First-principles data

We ran AM05 on RuLaCa2O6 (space group R-3) and found that its magnetic moment is 0.3 μB/atom.